First-principles data

With rev-vdW-DF2, we obtain for solid Fe(C16H28P)2 (C16H28P has SMILES CCCc1[p-]c(CCC)c(CCC)c1CCC) (crystalline molecular solid, P21/c, 4 formula units per primitive unit cell, crystallographic disorder removed in the model) an average length of the Fe–P bonds of 2.297 angstrom, an average length of the Fe–C bonds of 2.070 angstrom, an intermolecular d_min(H···H) of 2.11 angstrom, a minimum intermolecular C–H distance of 2.79 angstrom and a minimum intermolecular P–H distance of 3.02 angstrom.